Calculations on an O vacancy with 2 N in place of 2 O beside it near the interface of orthorhombic Hf0.5Zr0.5O2(100) on amorphous SiO2 (orthorhombic Hf0.5Zr0.5O2 side, distance to interface 1 = 0.3 Å) with r2SCAN (remark: one site in one model; the defect moves or rebonds away from this site; the same calculation in HSE06 missed its lab check) yield a position of the +6/+5 level above the valence-band top of orthorhombic Hf0.5Zr0.5O2 of 0.29 eV.